reaction Nb(CH3O)5(g) + Si2Cl6(g) + 1/2 H2(g) → NbSi2(s) + 5 HCHO(g) + 6 HCl(g) / rev-vdW-DF2 (remark: this method missed its lab check, putting depositions too far uphill) / electronic reaction energy: 11.87 eV / reaction free energy with each gas at 1 bar (200 °C): 5.24 eV / reaction free energy with each gas at 1 bar (300 °C): 4.08 eV / reaction free energy with each gas at 1 bar (400 °C): 2.92 eV
reaction MoO2(acac)2(g) + 7/4 CO(g) → Mo(s) + 7/4 CH3CHCHC(CH3)O(g) + 3 CO2(g), acac: acetylacetonate / rev-vdW-DF2 (remark: this method missed its lab check, putting depositions too far uphill) / electronic reaction energy: 0.31 eV / reaction free energy with each gas at 1 bar (200 °C): -1.17 eV / reaction free energy with each gas at 1 bar (300 °C): -1.47 eV / reaction free energy with each gas at 1 bar (400 °C): -1.76 eV
reaction Ru(dmbd)(CO)3(g) + 17 O3(g) → Ru(s) + 6 CO2(g) + 3 CO(g) + 17 O2(g) + 5 H2O(g), dmbd: 2,3-dimethylbutadiene / r2SCAN+rVV10//rev-vdW-DF2 (remark: this method missed its lab check, putting depositions too far uphill) / electronic reaction energy: -62.40 eV / reaction free energy with each gas at 1 bar (200 °C): -71.23 eV / reaction free energy with each gas at 1 bar (300 °C): -73.09 eV / reaction free energy with each gas at 1 bar (400 °C): -74.91 eV
reaction Ir(acac)3(g) + 9/2 H2(g) → Ir(s) + 3 CH3CHCH2(g) + 3 CH2CO(g) + 3 H2O(g), acac: acetylacetonate / r2SCAN+rVV10//rev-vdW-DF2 (remark: this method missed its lab check, putting depositions too far uphill) / electronic reaction energy: 3.05 eV / reaction free energy with each gas at 1 bar (200 °C): -0.53 eV / reaction free energy with each gas at 1 bar (300 °C): -1.32 eV / reaction free energy with each gas at 1 bar (400 °C): -2.09 eV
reaction Ta(N(CH3)2)5(g) + 49/2 SiH2Cl2(g) → TaSi2(s) + 4 SiHCl3(g) + 37/2 SiCl2(g) + 10 H2(g) + 10 CH4(g) + 5 NH3(g) / optB88-vdW//rev-vdW-DF2 (remark: this method missed its lab check, putting depositions too far uphill) / electronic reaction energy: 16.26 eV / reaction free energy with each gas at 1 bar (200 °C): 1.24 eV / reaction free energy with each gas at 1 bar (300 °C): -1.85 eV / reaction free energy with each gas at 1 bar (400 °C): -4.91 eV
the reaction Ni(CH2CHCH2)2(g) + SiH3N(CH3)2(g) → NiSi(s) + 2 CH3CHCH2(g) + HN(CH3)2(g) / r2SCAN+rVV10//rev-vdW-DF2 (remark: this method missed its lab check, putting depositions too far uphill) / electronic reaction energy: -2.62 eV / reaction free energy with each gas at 1 bar (200 °C): -3.16 eV / reaction free energy with each gas at 1 bar (300 °C): -3.32 eV / reaction free energy with each gas at 1 bar (400 °C): -3.47 eV
reaction Ni(iPr-dad)2(g) + 6 SiH2Cl2(g) → NiSi2(s) + iPr-dad(g) + 4 SiHCl3(g) + CH3CHCH2(g) + CH2CCH2(g) + 2 HCN(g) + 6 H2(g), iPr-dad: 1,4-diisopropyl-1,4-diazabutadiene / r2SCAN+rVV10//rev-vdW-DF2 (remark: this method missed its lab check, putting depositions too far uphill) / electronic reaction energy: 5.46 eV / reaction free energy with each gas at 1 bar (200 °C): -0.92 eV / reaction free energy with each gas at 1 bar (300 °C): -2.04 eV / reaction free energy with each gas at 1 bar (400 °C): -3.17 eV
reaction Co(CO)3(NO)(g) + 2 SiH3CH3(g) → CoSi2(s) + HCN(g) + 4 CO(g) + 11/2 H2(g) / rev-vdW-DF2 (remark: this method missed its lab check, putting depositions too far uphill) / electronic reaction energy: 3.33 eV / reaction free energy with each gas at 1 bar (200 °C): -1.87 eV / reaction free energy with each gas at 1 bar (300 °C): -2.78 eV / reaction free energy with each gas at 1 bar (400 °C): -3.70 eV